r²SCAN predicts that tetragonal TiNiPdCu in I-4m2, no. 119 has a formation energy per atom of -0.41 eV per atom. r2SCAN+rVV10 gives triclinic C16H13BrO4 in P-1, no. 2 a formation energy per atom of -0.21 eV per atom. r²SCAN gives triclinic Na4O(CO3) in P1, no. 1 a formation energy per atom of -1.65 eV per atom. r2SCAN+U predicts that monoclinic ordered Na0.5Li0.5CeBr4 in P2/m, no. 10 has a formation energy per atom of -2.04 eV per atom.